We ran r²SCAN ΔSCF on an O atom (bonded to 1 Ti at 1.98 Å and 2 Zr at 2.04 to 2.17 Å; 2.5 Å from the defect's centre; 1.9 Å into the monoclinic ZrO2(010) from the electrode's outer plane) at an O vacancy (2.0 Å into the monoclinic ZrO2(010) from the electrode's outer plane) in a stack of monoclinic ZrO2(010) between TiN(001) electrodes with 5.5 more O per nm² (remark: atoms' shifts narrowly missed their lab check; one small model of the interface; includes a wider rearrangement of the stack; atoms move off their sites; the defect has rebonded away from its first site; the shift's zero is unsure by a few tenths of an eV) and found that its oxygen 1s core-electron binding energy relative to its average between 3 and 5.5 Å from the metal in defect-free monoclinic ZrO2(010) is -0.12 eV.
When the second intermediate in the aqueous cleavage of the Si-O bond of Si(OH)3-OH by HF with acetic acid (3 further explicit waters, etchant at 1 mol/L, its parts already together, associative path; at this point: adduct) is calculated with B3LYP-D4/C-PCM, the internuclear distance of the scissile Si–O bond to the leaving group is 1.670 Å, the internuclear separation R(Si–F) of the new bond is 1.708 Å and the entering group–reaction centre–leaving group bond angle is 92 °.
We ran r2SCAN on the (H(i) + C(Si)) complex in beta-Si3N4 [P63/m, #176] (charge +1, C1 symmetry, atom: the defect's H, with 1 N as neighbours) and found that its largest principal self-force constant with all other atoms frozen is 45.4 eV/Å², its on-site force constant along the intermediate principal axis (all other atoms fixed) is 4.67 eV/Å², its smallest eigenvalue of the on-site force-constant matrix with all other atoms held fixed is 0.87 eV/Å² and its harmonic zero-point energy difference (H minus D) is 89 meV.
We ran HSE06 on near-interfacial V_O defect with one Se atom added, a-SiO2 on a-InGaZnO4, model #2 (0.5 Å into the a-InGaZnO4 from interface 1) (remark: one site in one model) and found that its net spin magnetic moment in charge state +2 is 0.00 μ_B, its minimum bond length at the Se atom (Se–O bond), charge state +2 is 1.811 Å and its IAO charge of the Se atom, charge state +2 is -0.09 e.
We ran RPBE//r²SCAN+rVV10 on the reaction O-H* + (O)2Hf(NEtMe)2* → (O)3Hf(NEtMe)* + HNEtMe (later ligand exchange; following O-H* + Hf(NEtMe)4 → O-Hf(NEtMe)3* + HNEtMe and then O-H* + O-Hf(NEtMe)3* → (O)2Hf(NEtMe)2* + HNEtMe; the grafted Hf is bonded to two O of the surface) on OH-terminated amorphous SiO2 (4.1 OH/nm²) (1.45 nm² supercell) (remark: not checked against measurements; may be largely strain; one patch of a glass that a learned potential made) and found that its energy change of reaction, final state = separated products is -0.44 eV, its surface reaction energy excluding product desorption is -0.65 eV and its desorption energy of the gaseous product is 0.21 eV.
We ran r²SCAN-D4//ωB97X-D3(BJ) on the reaction WO2Br2(g) → WOBr2(g) + O(g) (remark: not checked against measurements; a ground state's spin is unsure) and found that its bond dissociation energy at 0 K is 7.30 eV.
We ran ωB97M-V/SMD//B3LYP-D4 with no outer waters on the aqueous conversion of [Fe(NH3)4(H2O)2]²⁺ (octahedral, quintet) to [Fe(NH3)4(H2O)]²⁺ (trigonal bipyramidal, quintet) (any H2O consumed or released counted as liquid water) (remark: not checked against measurements; a species may have a lower form) and found that its standard ΔG at 25 °C is 9.5 kJ mol⁻¹.
We ran r²SCAN+rVV10 on a freestanding (011)-oriented ZrO2 thin film 4 cation layers thick, cut from the ferroelectric orthorhombic Pca2_1 phase (P along c, adsorption of 1 OH⁻ on the P+ surface and 1 H⁺ on the P− surface per 38 Å²) (remark: not checked against measurements; sensitive to the arrangement of H; the k-mesh can miss a band edge) and found that its ionization energy (IE) of the surface toward which the polarization points is 6.99 eV, its ionisation energy at the polarisation's negative face is 5.95 eV, its electron affinity E_vac − EC on the side with positive bound polarization charge is 2.97 eV, its Eea (negatively polarised face) is 1.92 eV and its calculated energy band gap (counting any surface states) is 4.02 eV.
When a Ga atom (neighbours O at 1.83, 1.86 and 1.89 Å; H at 1.58 Å; nearest metal Ga at 2.90 Å; 1.58 Å from the defect) at an O vacancy holding two H (charge +2; as one H on metal and a hydroxyl; the missing O was bonded to 1 In and 2 Ga; nearest metals Ga at 1.6 Å, In at 2.1 Å, Ga at 2.7 Å, Ga at 3.0 Å and In at 3.2 Å) in amorphous In-Ga oxide (In:Ga = 1:1) is calculated with HSE06 ΔSCF on r²SCAN geometries (remark: not checked against measurements; a learned potential made the glass; without the cell's charged background, about 0.2 eV higher per unit of positive charge), the Ga 2p core-level shift (CLS) from the mean Ga binding energy in the pristine film is 0.15 eV.
When decohesion at a (0001) layer of interstitial hydrogen atoms in Co [P63/mmc, #194] (H areal density 6.37 nm⁻², i.e. 1 per 3 in-plane primitive cells, uncharged cell, interlayer spacing 1.98 Å at the cut) is calculated with r²SCAN+rVV10 on rescaled PBEsol geometries (remark: not checked against measurements), the relaxed work of separation W_sep (both surfaces combined) is 4.34 J/m2.
When a primary Al recoil in AlN [P63mc, #186] (B4 (wurtzite) structure, knock-on atom with 4 bonds to N, 192-atom box at 0 K, impulse tilted about 3° from one bond and directed towards its other end, 3° from aiming at a first neighbour, at 108° to the c axis, N atom at forward distance 1.9 Å and lateral offset 0.1 Å, one simulation with 20.6 eV initial kinetic energy) is calculated with RPBE on r²SCAN geometries (remark: not checked against measurements), the total formation energy of the relaxed residual defects is 8.24 eV.
When Cl substituting for Si at the coincidence interface of B20 CoSi(001) with Ti(0001) (one solute per 1.15 nm² of interface, lattice-matched at 6:15 surface cells with a 0° twist, mismatch strain of 3.4% and -0.5% taken up by Ti) is calculated with r2SCAN (remark: not checked against measurements; an idealized interface, with no sites tried inside the Ti; the partner has distorted; a lower structure may exist; a lower, rearranged form isn't counted; the host has moments that may be an artifact; the interface was relaxed in a higher electronic state; the conductor would break within itself first), the bulk-to-free-surface segregation energy of a substitutional solute, bulk CoSi to CoSi fracture surface (negative ⇒ segregation favoured) is -5.33 eV.
We ran dielectric-dependent range-separated hybrid r²SCAN on O adsorbed on free-standing monolayer 1T-PtSe2 and found that its q at EF = E_VBM + Eg/2 is 0.00 e and its only thermodynamically stable charge state is 0.00 e.
When the initial uptake of MoCl5 after the inhibitor ethanol (100 Pa; a full layer wherever it stays) on bare Mo(110) surface versus a methylated amorphous SiO2 surface used to model SiOCH, with 2.8 Si-CH3 and 1.4 OH per nm² (at 10 Pa precursor) is calculated with transition-state theory on r²SCAN+rVV10 (no better than guessing on published processes) (remark: this method missed its lab check on sticking probabilities; first steps on ideal surfaces, not a film's selectivity; one patch of a glass that a learned potential made; the slab may have a lower form; this approach missed its lab check on selectivity; uptake on Mo(110) is rough; uptake on SiOCH is rough), the log10(R_Mo(110)/R_SiOCH) for uptake at 250 °C is 3.3, the log10(R_Mo(110)/R_SiOCH) for uptake at 400 °C is 3.7 and the log10(R_Mo(110)/R_SiOCH) for uptake at 550 °C is 3.9.
We ran RPBE//r²SCAN+rVV10 on the reaction O-H* + TaCl5 → O-TaCl4* + HCl (first ligand exchange) on hydroxylated m-HfO2(001) (7.6 bridging OH nm⁻²) (1.06 nm² supercell) (remark: not checked against measurements; other bonds change too) and found that its reaction energy from separated reactants to separated products is 0.27 eV, its energy change from separated reactants to products still adsorbed on the surface is 0.39 eV and its desorption energy of the gaseous product is -0.11 eV.
When gaseous RuF(NH2)⁺ (quartet, cation of: amidofluororuthenium) is calculated with ωB97X-D3(BJ), the Hirshfeld charge on Ru is 0.99 e, the Hirshfeld charge on F is -0.16 e, the amido ligand charge (Hirshfeld) is 0.17 e, the Hirshfeld atomic spin population of ruthenium is 2.67, the Hirshfeld atomic spin population of fluorine is 0.24 and the sum of Hirshfeld atomic spin populations over the amido ligand is 0.08.
We ran RPBE//rev-vdW-DF2 on Al(CH3CH(CH2)CH3)2(CH2CHCH2) adsorbed on Al/Co-terminated CoAl(110) (remark: the same calculation in rev-vdW-DF2 missed its lab check on binding energies; a bond is so stretched that an adsorbate may be little more than its pieces; the program warned about an electronic state; some starts fell apart, so it may be short-lived) and found that its G_ads (harmonic), 10 Pa, 200 °C is 0.52 eV, its G_ads (harmonic), 10 Pa, 300 °C is 0.84 eV and its G_ads (harmonic), 10 Pa, 400 °C is 1.15 eV.
We ran PBE0-D3(BJ)//ωB97X-D3(BJ) on gaseous SO2Br2 (name: dibromodioxosulfur) (remark: not checked against measurements) and found that its ionisation energy (vertical) is 11.07 eV, its ionization energy (adiabatic) is 10.82 eV, its electron affinity (vertical) is 1.73 eV, its adiabatic electron affinity (EA_a) is 3.19 eV and its anion vertical detachment energy is 4.30 eV.
When a Hf atom (bonded to 2 H and 8 C, and to 3 Mo of the surface) of intact adsorbed HfCp2Me2 on bare Mo(110) (coverage 0.89 per nm²) is calculated with PBEsol ΔSCF on r²SCAN+rVV10 geometries (remark: not checked against measurements; partly dissociated, with a bond stretched by over 18%; at best metastable, as a reacted form is lower; less sure for a transition metal in a compound), the core-level Hf 4f7/2 binding-energy shift (relative to Hf bonded to 12 C in gaseous HfCp2Me2, after adding the adsorbate-free surface's work function) is -0.95 eV.
We ran PBEsol on B on C's site in C [Fd-3m] (charge -1) and found that its distance between B and its 4 nearest C neighbours is 1.58 Å and its stretching force constant between boron and each of its 4 nearest carbon atoms is 16.2 eV/Å².
We ran rev-vdW-DF2 on near-surface N out-diffusion in Ru(0001) (1.7 × 10¹⁴ N atoms/cm², migration from the most favorable site 2.15–4.3 Å deep to the most favorable one no deeper than 2.15 Å) and found that its energy barrier for the entire pathway, neglecting zero-point vibrational energy is 1.68 eV, its zero-point energy (ZPE) contribution to the activation barrier is 0 eV and its frequency factor at 300 °C is 5.8e+12 s⁻¹.
We ran r²SCAN+rVV10 on rock salt-type GaN:Zn,Nb (8.33% Zn, 4.17% Nb, relative to all cations) (fully relaxed Ga42Zn4Nb2N48 supercell, one special quasi-random structure) (remark: not checked against measurements) and found that its cell parameter a is 4.236 Å.
When the gas-phase dissociation SF4Br⁻ → SF3Br + F⁻ is calculated with ωB97M-V//ωB97X-D3(BJ) (remark: not checked against measurements), the dissociation energy D_0 is 3.01 eV.
When the isolated neutral As–Hg diatomic system (lowest-energy state found, separate α and β spatial orbitals) is calculated with scalar-relativistic r²SCAN, the total spin squared ⟨S²⟩ at an interatomic distance of 2.4 Å is 3.76, the total spin squared ⟨S²⟩ at an interatomic distance of 2.6 Å is 3.76 and the total spin squared ⟨S²⟩ at an interatomic distance of 2.8 Å is 3.76.